Simulation summary

Within PBEsol+U, tetragonal In2MnSnS4 (space group No. 121) is found to have a max. atomic spin moment ms of 4.509 μ_B. Within DFT-LDA, CaVO3 (space group Cmcm) is found to have a max. atomic spin moment ms of 1.090 μ_B. rhombohedral Ni2ZrTiO6 (space group No. 146) was studied in DSH, where its max. atomic spin moment ms equals 1.842 μ_B. Within optB86b-vdW+U, rhombohedral CaNi4O8 (space group No. 166) is found to have a max. atomic spin moment ms of 1.781 μ_B.